Relaxed structures from a DFT study of interstitial Ni at the P core of the 90° Shockley partial in GaP (F-43m)

They can include metastable forms and reference structures, such as a clean host or a free molecule. Learned potentials proposed many of the starting structures, and made any amorphous part.

The defect in the dipole's cell (Ga288NiP288, charge -1, net moment 1 μB), relaxed in r2SCAN:
577
Lattice="18.8726 -18.9398 0.0166 21.1277 18.9398 -0.0294 0 0 15.4207" pbc="T T T"
Ga 21.839 -15.374 0.01
P 21.746 -13.01 0.008
P 10.551 -9.875 0.011
P 17.269 -9.868 0.007
P 23.926 -9.83 0.005
Ga 19.502 -9.077 0.007
P 19.546 -6.713 0.011
P 26.177 -6.699 0.008
Ga 8.27 -5.872 0.013
Ga 15.101 -5.911 0.001
Ga 21.774 -5.916 0.01
Ga 28.398 -5.938 0.02
P 34.889 -3.703 0.014
P 21.893 -3.554 0.013
P 28.489 -3.572 0.032
P 8.183 -3.512 0.011
P 15.23 -3.549 -0.001
Ga 17.5 -2.766 0.007
Ga 3.665 -2.748 0.009
Ga 24.119 -2.749 0.011
P 17.826 -0.416 0.008
P 24.369 -0.389 0.02
Ga 1.063 0.4 0.011
Ga 7.596 0.396 0.047
Ga 20.053 0.398 -0.002
Ga 26.582 0.441 0.011
P 34.028 2.662 -0.011
P 20.322 2.753 0.005
P 26.993 2.774 0.021
P 13.808 2.883 -0.004
Ga 16.001 3.596 0.005
Ga 22.557 3.564 0.009
P 16.074 5.937 0.007
P 22.674 5.925 0.003
P 29.387 5.896 0.031
Ga 18.279 6.709 0.001
Ga 24.909 6.721 0.009
Ga 31.653 6.662 -0.013
P 11.671 9.052 -0.012
P 18.304 9.059 0
P 24.951 9.085 -0.002
Ga 13.886 9.797 0.022
Ga 20.509 9.864 -0.007
Ga 27.186 9.881 0.006
P 20.475 12.223 -0.015
P 27.167 12.248 -0.01
Ga 16.077 12.904 -0.001
Ga 22.686 13.024 -0.017
Ga 18.157 16.139 -0.017
P 3.31 -0.394 0.065
Ga 29.29 3.516 0.081
P 13.873 12.135 0.058
Ga 30.716 -2.861 0.182
Ga 13.386 0.583 0.238
P 31.368 -0.591 0.706
Ga 11.161 0.585 1.297
P 33.395 -0.637 1.707
P 11.777 -3.431 1.789
P 10.546 2.83 1.827
P 16.307 -16.18 1.922
Ga 18.525 -15.373 1.932
P 18.419 -13.015 1.932
P 25.039 -12.975 1.915
Ga 13.898 -12.266 1.933
Ga 20.639 -12.224 1.933
P 13.904 -9.876 1.929
P 20.613 -9.863 1.933
P 27.221 -9.852 1.918
Ga 16.15 -9.078 1.937
Ga 22.829 -9.064 1.934
Ga 29.444 -9.133 1.928
Ga 9.439 -9.03 1.944
P 29.445 -6.799 1.935
P 16.196 -6.704 1.943
P 22.866 -6.706 1.935
P 9.454 -6.632 1.934
Ga 18.444 -5.921 1.941
Ga 25.085 -5.926 1.932
Ga 11.715 -5.819 1.872
P 18.57 -3.557 1.949
P 25.18 -3.565 1.93
P 4.834 -3.519 1.944
Ga 33.794 -2.95 1.937
Ga 20.816 -2.754 1.942
Ga 27.396 -2.8 1.935
Ga 14.128 -2.704 1.908
P 27.674 -0.437 1.878
Ga 23.311 0.422 1.942
Ga 37.804 0.405 1.906
P 17.036 2.747 1.932
P 4.068 2.769 1.92
P 23.652 2.772 1.945
Ga 32.807 3.414 1.913
Ga 19.247 3.547 1.938
Ga 6.238 3.617 1.89
Ga 12.71 3.668 1.901
P 32.777 5.825 1.909
P 19.359 5.907 1.93
P 26.027 5.932 1.944
P 12.759 5.995 1.926
Ga 8.366 6.749 1.875
Ga 14.979 6.702 1.934
Ga 21.574 6.716 1.932
P 14.993 9.041 1.945
P 21.615 9.079 1.924
P 28.326 9.086 1.936
Ga 17.199 9.82 1.933
Ga 23.838 9.883 1.925
P 17.174 12.166 1.934
P 23.818 12.247 1.915
Ga 19.362 12.992 1.917
Ga 26.045 13.057 1.919
P 19.265 15.349 1.907
Ga 21.449 16.168 1.903
P 21.147 18.529 1.912
Ga 31.651 -6.067 2.024
Ga 7.066 -2.678 1.977
P 14.634 -0.388 1.983
P 21.08 -0.397 1.953
Ga 4.457 0.414 1.977
Ga 16.831 0.385 1.962
P 30.449 2.665 2.01
Ga 25.919 3.567 1.965
Ga 28.287 6.7 1.968
P 31.623 -3.739 2.129
P 6.742 -0.322 2.099
Ga 29.874 0.348 2.262
P 11.314 -0.35 3.523
Ga 34.357 0.369 3.694
P 12.817 -6.637 3.833
P 28.343 -3.756 3.849
Ga 10.761 -2.644 3.769
P 36.648 -0.421 3.766
Ga 1.095 0.409 3.846
Ga 26.619 0.386 3.786
P 34.044 2.722 3.816
P 13.734 2.76 3.818
P 7.276 2.894 3.84
Ga 36.288 3.544 3.815
Ga 9.473 3.662 3.771
P 9.463 6.001 3.797
Ga 31.67 6.673 3.845
P 20.473 12.21 3.843
P 27.222 12.306 3.842
Ga 22.68 13.016 3.84
P 22.573 15.374 3.831
Ga 18.152 16.161 3.821
P 19.643 -16.173 3.86
Ga 21.849 -15.373 3.866
P 15.062 -13.029 3.856
P 21.742 -13.016 3.861
Ga 17.296 -12.233 3.859
Ga 23.946 -12.223 3.857
P 10.557 -9.868 3.867
P 17.278 -9.867 3.86
P 23.911 -9.87 3.859
Ga 19.509 -9.077 3.861
Ga 26.12 -9.103 3.851
Ga 12.792 -9.031 3.851
P 26.127 -6.763 3.86
P 19.555 -6.714 3.862
Ga 28.349 -6.077 3.86
Ga 15.084 -5.879 3.869
Ga 21.782 -5.914 3.862
Ga 8.343 -5.767 3.868
P 34.879 -3.653 3.873
P 21.905 -3.554 3.863
P 15.182 -3.509 3.881
P 8.365 -3.354 3.872
Ga 3.649 -2.755 3.862
Ga 24.132 -2.758 3.858
Ga 17.473 -2.748 3.877
P 3.319 -0.397 3.865
P 17.806 -0.399 3.937
P 24.397 -0.399 3.851
Ga 13.524 0.382 3.892
Ga 20.049 0.4 3.907
P 27.057 2.727 3.88
P 20.328 2.756 3.869
Ga 15.944 3.53 3.853
Ga 22.562 3.57 3.87
P 16.045 5.887 3.857
P 22.682 5.934 3.86
P 29.415 5.863 3.903
Ga 11.669 6.746 3.852
Ga 18.256 6.678 3.856
Ga 24.919 6.738 3.864
P 18.295 9.032 3.854
P 11.667 9.081 3.858
P 24.971 9.109 3.852
Ga 13.894 9.788 3.879
Ga 20.499 9.851 3.851
Ga 27.213 9.92 3.854
P 13.887 12.12 3.91
Ga 16.07 12.936 3.861
Ga 30.473 -2.924 4.045
Ga 29.39 3.466 3.952
Ga 7.732 0.588 4.098
P 29.899 -0.612 4.577
Ga 9.948 0.581 5.165
P 27.851 -0.587 5.542
P 33.477 -0.472 5.653
Ga 37.757 0.397 5.701
P 10.515 2.828 5.683
Ga 8.37 6.74 5.742
P 19.263 15.362 5.749
P 21.144 18.542 5.736
P 16.297 -16.182 5.779
Ga 18.521 -15.381 5.788
P 18.416 -13.019 5.79
P 25.036 -12.973 5.798
Ga 13.942 -12.22 5.785
Ga 20.637 -12.229 5.791
P 20.609 -9.867 5.791
P 27.223 -9.854 5.78
P 13.927 -9.845 5.776
Ga 16.17 -9.063 5.787
Ga 22.824 -9.071 5.786
Ga 29.439 -9.111 5.804
Ga 9.44 -9.028 5.794
P 29.439 -6.773 5.812
P 16.215 -6.698 5.784
P 22.858 -6.715 5.791
P 9.453 -6.632 5.795
Ga 31.653 -6.054 5.841
Ga 18.461 -5.916 5.791
Ga 25.076 -5.949 5.79
Ga 11.712 -5.82 5.78
P 18.594 -3.557 5.791
P 25.156 -3.594 5.793
P 4.812 -3.542 5.782
P 11.764 -3.429 5.779
Ga 27.371 -2.895 5.767
Ga 20.843 -2.753 5.796
Ga 33.757 -2.842 5.764
Ga 7.031 -2.692 5.782
Ga 14.085 -2.682 5.83
P 21.165 -0.401 5.808
Ga 4.304 0.406 5.823
Ga 23.402 0.417 5.8
P 17.009 2.747 5.79
P 4.06 2.773 5.784
P 23.672 2.773 5.792
Ga 19.232 3.54 5.788
Ga 32.919 3.531 5.784
Ga 6.239 3.618 5.789
Ga 12.717 3.576 5.753
Ga 25.937 3.557 5.783
P 12.747 5.932 5.767
P 19.35 5.901 5.785
P 26.035 5.927 5.786
P 32.838 5.904 5.77
Ga 14.964 6.673 5.785
Ga 21.566 6.712 5.782
Ga 28.289 6.712 5.801
P 14.991 9.014 5.795
P 21.612 9.073 5.778
P 28.326 9.094 5.782
Ga 17.195 9.808 5.779
Ga 23.833 9.877 5.775
P 17.179 12.156 5.772
P 23.81 12.237 5.767
Ga 19.362 12.999 5.766
Ga 26.034 13.043 5.762
Ga 21.45 16.179 5.755
P 31.627 -3.713 5.895
P 6.49 -0.377 5.857
Ga 16.665 0.395 5.852
P 30.681 2.696 5.887
P 14.374 -0.33 5.952
Ga 31.329 0.392 6.14
P 9.798 -0.371 7.372
Ga 10.409 -2.664 7.617
Ga 34.557 0.355 7.552
Ga 9.488 3.632 7.628
P 19.633 -16.174 7.722
Ga 21.839 -15.373 7.724
P 15.067 -13.019 7.717
P 21.745 -13.01 7.721
Ga 17.3 -12.225 7.721
Ga 23.942 -12.182 7.715
P 10.56 -9.856 7.724
P 17.279 -9.858 7.72
P 23.924 -9.831 7.716
Ga 12.804 -9.052 7.708
Ga 19.511 -9.07 7.721
Ga 26.141 -9.06 7.708
P 12.847 -6.674 7.688
P 19.558 -6.705 7.723
P 26.171 -6.705 7.721
Ga 8.271 -5.87 7.723
Ga 15.108 -5.903 7.714
Ga 21.789 -5.909 7.723
Ga 28.39 -5.948 7.738
P 34.87 -3.671 7.667
P 28.456 -3.579 7.737
P 8.184 -3.51 7.723
P 15.236 -3.543 7.712
P 21.921 -3.544 7.726
Ga 17.507 -2.761 7.721
Ga 3.669 -2.745 7.721
Ga 24.158 -2.746 7.725
P 17.835 -0.412 7.721
P 24.577 -0.398 7.667
P 36.765 -0.43 7.653
Ga 1.066 0.403 7.726
Ga 20.067 0.398 7.711
Ga 26.899 0.395 7.657
P 27.105 2.75 7.683
P 34.07 2.701 7.702
P 7.328 2.782 7.696
P 20.324 2.755 7.713
P 13.804 2.884 7.707
Ga 15.996 3.598 7.717
Ga 22.558 3.566 7.708
Ga 36.296 3.553 7.694
P 16.071 5.937 7.718
P 22.673 5.927 7.709
P 29.422 5.883 7.718
P 9.457 5.974 7.665
Ga 11.668 6.717 7.693
Ga 18.276 6.709 7.711
Ga 24.908 6.722 7.705
Ga 31.675 6.689 7.699
P 11.667 9.057 7.707
P 18.305 9.057 7.708
P 24.952 9.087 7.702
Ga 13.89 9.779 7.717
Ga 20.508 9.866 7.704
Ga 27.185 9.891 7.702
P 13.88 12.114 7.735
P 20.479 12.224 7.695
P 27.167 12.254 7.695
Ga 16.07 12.922 7.686
Ga 22.688 13.027 7.695
P 22.585 15.385 7.684
Ga 18.15 16.142 7.674
P 3.312 -0.392 7.778
Ga 7.597 0.397 7.76
Ga 29.412 3.492 7.756
Ga 30.69 -2.911 7.88
Ga 13.381 0.585 7.952
P 31.315 -0.613 8.333
Ga 11.159 0.586 9.01
P 33.355 -0.641 9.306
P 11.778 -3.428 9.5
P 10.545 2.831 9.539
P 16.306 -16.183 9.646
P 18.419 -13.015 9.648
P 25.038 -12.973 9.628
Ga 13.906 -12.26 9.646
Ga 20.64 -12.222 9.648
P 13.91 -9.871 9.643
P 20.617 -9.859 9.647
P 27.218 -9.849 9.633
Ga 16.155 -9.073 9.649
Ga 22.834 -9.057 9.648
Ga 29.435 -9.122 9.649
P 22.877 -6.698 9.65
P 9.456 -6.627 9.646
Ga 25.098 -5.911 9.65
Ga 11.716 -5.815 9.584
Ga 33.786 -2.961 9.601
Ga 14.129 -2.702 9.618
P 21.151 -0.395 9.632
Ga 23.418 0.411 9.593
Ga 37.768 0.399 9.603
P 4.068 2.77 9.633
P 17.035 2.751 9.642
P 23.674 2.768 9.621
Ga 32.819 3.428 9.629
Ga 19.247 3.55 9.643
Ga 6.237 3.619 9.603
Ga 25.94 3.552 9.612
Ga 12.708 3.669 9.613
P 32.789 5.836 9.621
P 19.358 5.909 9.639
P 26.036 5.925 9.621
P 12.759 5.995 9.638
Ga 14.978 6.704 9.644
Ga 21.574 6.717 9.637
Ga 28.284 6.727 9.628
Ga 8.365 6.751 9.589
P 21.615 9.08 9.633
P 28.324 9.105 9.625
Ga 17.196 9.822 9.633
Ga 23.838 9.883 9.631
P 17.17 12.169 9.62
P 23.818 12.247 9.625
Ga 19.359 12.995 9.621
Ga 26.045 13.057 9.628
P 19.257 15.352 9.603
Ga 21.442 16.17 9.607
P 21.124 18.53 9.611
Ga 18.525 -15.374 9.652
Ga 9.442 -9.024 9.655
P 29.434 -6.784 9.663
P 16.204 -6.699 9.654
Ga 31.663 -6.126 9.698
Ga 18.453 -5.916 9.652
P 18.587 -3.551 9.658
P 4.834 -3.52 9.656
P 25.212 -3.547 9.655
Ga 27.436 -2.775 9.675
Ga 7.066 -2.677 9.689
Ga 20.839 -2.749 9.65
P 14.634 -0.387 9.692
P 27.795 -0.417 9.672
Ga 4.456 0.414 9.69
Ga 16.83 0.388 9.669
P 30.467 2.714 9.738
P 14.991 9.042 9.652
P 31.652 -3.819 9.768
P 6.742 -0.322 9.811
Ga 30.014 0.394 9.993
P 11.315 -0.35 11.235
Ga 34.279 0.302 11.423
P 12.818 -6.638 11.545
P 34.884 -3.676 11.539
Ga 10.761 -2.643 11.48
P 36.618 -0.431 11.46
Ga 1.079 0.405 11.55
Ga 26.632 0.439 11.534
P 34 2.663 11.535
P 13.737 2.761 11.527
Ga 36.254 3.513 11.539
Ga 9.473 3.662 11.483
P 9.463 6.001 11.509
Ga 22.675 13.015 11.549
P 22.564 15.373 11.539
Ga 18.147 16.159 11.52
P 19.644 -16.174 11.575
Ga 21.85 -15.371 11.579
P 15.043 -13.054 11.571
P 21.746 -13.012 11.574
Ga 17.281 -12.246 11.574
Ga 23.951 -12.212 11.569
P 10.557 -9.87 11.579
P 17.272 -9.877 11.572
P 23.922 -9.855 11.572
Ga 19.506 -9.08 11.574
Ga 26.132 -9.075 11.567
Ga 12.79 -9.034 11.563
P 19.558 -6.715 11.574
P 26.152 -6.725 11.579
Ga 28.368 -5.99 11.594
Ga 15.085 -5.88 11.579
Ga 21.786 -5.909 11.576
Ga 8.343 -5.767 11.58
P 28.413 -3.644 11.605
P 15.184 -3.51 11.588
P 21.92 -3.548 11.576
P 8.365 -3.354 11.584
Ga 3.642 -2.757 11.572
Ga 17.476 -2.747 11.58
Ga 24.152 -2.746 11.581
P 3.308 -0.399 11.571
P 17.821 -0.399 11.629
P 24.414 -0.387 11.554
Ga 13.525 0.382 11.601
Ga 20.072 0.398 11.582
P 20.337 2.755 11.566
P 27.014 2.782 11.568
P 7.277 2.893 11.55
Ga 15.946 3.535 11.564
Ga 22.573 3.562 11.557
Ga 29.293 3.599 11.599
P 16.044 5.894 11.57
P 22.688 5.928 11.559
P 29.384 5.952 11.575
Ga 11.669 6.747 11.563
Ga 18.256 6.683 11.566
Ga 24.924 6.729 11.555
Ga 31.666 6.67 11.556
P 18.291 9.038 11.561
P 11.667 9.081 11.568
P 24.973 9.102 11.554
Ga 13.894 9.786 11.59
Ga 20.497 9.852 11.56
Ga 27.212 9.918 11.558
P 13.885 12.114 11.616
P 20.466 12.212 11.551
P 27.222 12.304 11.551
Ga 16.071 12.921 11.55
Ga 30.614 -2.948 11.681
Ga 7.732 0.588 11.809
P 30.999 -0.663 11.85
Ga 9.949 0.581 12.875
Ga 37.735 0.381 13.409
P 10.517 2.827 13.393
P 21.131 18.539 13.442
P 16.284 -16.196 13.491
Ga 18.511 -15.388 13.498
P 18.412 -13.024 13.501
P 25.038 -12.972 13.508
Ga 13.889 -12.277 13.495
Ga 20.634 -12.228 13.502
P 13.902 -9.885 13.486
P 20.612 -9.864 13.502
P 27.225 -9.85 13.49
Ga 16.149 -9.087 13.496
Ga 22.829 -9.059 13.497
Ga 29.439 -9.104 13.511
Ga 9.438 -9.03 13.505
P 29.448 -6.766 13.521
P 16.203 -6.716 13.493
P 22.871 -6.698 13.504
P 9.453 -6.634 13.505
Ga 18.45 -5.927 13.498
Ga 25.091 -5.908 13.507
Ga 11.711 -5.821 13.49
P 18.583 -3.565 13.496
P 4.809 -3.547 13.491
P 25.204 -3.546 13.517
P 11.764 -3.43 13.489
Ga 33.848 -2.918 13.494
Ga 20.83 -2.759 13.498
Ga 27.429 -2.766 13.529
Ga 7.027 -2.693 13.492
Ga 14.086 -2.683 13.537
P 33.653 -0.592 13.469
P 21.134 -0.405 13.503
P 27.592 -0.389 13.511
Ga 4.299 0.404 13.529
Ga 23.358 0.422 13.49
Ga 29.718 0.524 13.472
P 17.016 2.747 13.497
P 4.062 2.773 13.493
P 23.651 2.776 13.498
P 30.389 2.765 13.534
Ga 32.794 3.372 13.488
Ga 19.242 3.538 13.492
Ga 6.24 3.619 13.499
Ga 12.72 3.575 13.462
Ga 25.903 3.581 13.499
P 32.773 5.801 13.48
P 12.75 5.93 13.475
P 19.355 5.901 13.492
P 26.022 5.943 13.496
Ga 8.37 6.744 13.451
Ga 14.963 6.681 13.5
Ga 21.574 6.706 13.488
Ga 28.273 6.728 13.517
P 14.987 9.026 13.514
P 21.613 9.069 13.485
P 28.32 9.105 13.496
Ga 17.193 9.812 13.489
Ga 23.835 9.869 13.483
P 17.17 12.16 13.482
P 23.808 12.232 13.475
Ga 19.355 13 13.476
Ga 26.033 13.036 13.474
P 19.249 15.361 13.46
Ga 21.439 16.176 13.464
Ga 31.665 -6.056 13.564
P 31.671 -3.727 13.615
P 6.486 -0.379 13.565
Ga 16.676 0.395 13.55
P 14.382 -0.33 13.657
Ni 31.565 -0.705 13.981
P 9.798 -0.372 15.082
Ga 10.409 -2.665 15.326
Ga 9.49 3.632 15.337
P 19.634 -16.177 15.427
P 15.048 -13.036 15.424
Ga 17.285 -12.236 15.427
Ga 23.943 -12.181 15.423
Ga 12.793 -9.066 15.415
Ga 26.143 -9.055 15.416
P 12.842 -6.684 15.396
P 36.804 -0.434 15.397
Ga 34.59 0.335 15.363
P 7.329 2.781 15.404
Ga 36.258 3.536 15.393
P 9.459 5.974 15.372
Ga 11.671 6.714 15.4
P 22.58 15.383 15.393
